crystal	case	theory	remark	volume per formula unit [Å³]	largest deviation of a cell angle from 90° [degrees]
rutile TiO2 with 2 Y for Ti and 1 O vacancy in 8 formula units	lowest arrangement found, (110) film clamped to the lattice of RuO2, space group Cm, the ideal rutile cell's axes a ≤ b	GGA-PBEsol	not checked against measurements; the rutile cell may be better seen as another phase, as it has trigonal-prismatic sites; the rutile cell is partly reconstructed; for one orientation of the dopants	34.66	13.0